[DFT-r2SCAN] Rh3PtGe4 (Pm): density of states at the Fermi energy including spin-orbit interaction = 0.27 per eV per atom
[DFT-r2SCAN] Hf6CoAs2 (P-62m): density of states at the Fermi energy including spin-orbit interaction = 0.55 per eV per atom
[DFT-r2SCAN] Y2Pt5Zn5 (Pmmm): density of states at the Fermi energy including spin-orbit interaction = 0.39 per eV per atom, E_coh with spin-orbit coupling = 4.25 eV atom⁻¹
[DFT-r2SCAN] Pd6Au5In (Immm): density of states at the Fermi energy including spin-orbit interaction = 0.30 per eV per atom
[DFT-r2SCAN] TiCrIr6 (P-6m2): density of states at the Fermi energy including spin-orbit interaction = 0.59 per eV per atom, E_coh with spin-orbit coupling = 6.29 eV atom⁻¹
[DFT-r2SCAN] Zr2NiIr2CuAl2 (P-4m2): density of states at the Fermi energy including spin-orbit interaction = 0.34 per eV per atom, E_coh with spin-orbit coupling = 5.69 eV atom⁻¹
[DFT-r2SCAN] Pd2Au6Ga (P-1): density of states at the Fermi energy including spin-orbit interaction = 0.35 per eV per atom
[DFT-r2SCAN] Sc5GaSb3 (Pnma): density of states at the Fermi energy including spin-orbit interaction = 0.75 per eV per atom
[DFT-r2SCAN] Hf4In5Ga2 (P2/m): density of states at the Fermi energy including spin-orbit interaction = 0.35 per eV per atom
[DFT-r2SCAN] Sc6Ir5Ge (Immm): density of states at the Fermi energy including spin-orbit interaction = 0.29 per eV per atom
[DFT-r2SCAN] VCoIrAl (F-43m): density of states at the Fermi energy including spin-orbit interaction = 0.26 per eV per atom, E_coh with spin-orbit coupling = 5.48 eV atom⁻¹
[DFT-r2SCAN] Hf4TiIn (C2/m): density of states at the Fermi energy including spin-orbit interaction = 0.87 per eV per atom
[DFT-r2SCAN] PtCu3Zn (C2/m): density of states at the Fermi energy including spin-orbit interaction = 0.32 per eV per atom, E_coh with spin-orbit coupling = 3.85 eV atom⁻¹
[DFT-r2SCAN] Sc3Hf4N8 (C2/m): density of states at the Fermi energy including spin-orbit interaction = 0.11 per eV per atom, E_coh with spin-orbit coupling = 6.92 eV atom⁻¹
[DFT-r2SCAN] ZrOsP (Pnma): density of states at the Fermi energy including spin-orbit interaction = 0.54 per eV per atom, E_coh with spin-orbit coupling = 6.60 eV atom⁻¹
[DFT-r2SCAN] BaCoIrP2 (I-4m2): density of states at the Fermi energy including spin-orbit interaction = 0.57 per eV per atom